{"compound": "Si(100)-(2×1), with one H on each dimer atom", "system": "cell's unreacted Si-H bonds (6, held in place) around the step Si-H* + HfCp(NMe2)3 → Si-Hf(C5H5)(NMe2)2* + HNMe2, 1.2 nm² cell", "method": "PBEsol Born charges", "remark": "not checked against measurements; rough, from few k-points", "total IR intensity of their stretching modes before the reaction step (electric field normal to the surface) [km/mol]": 81}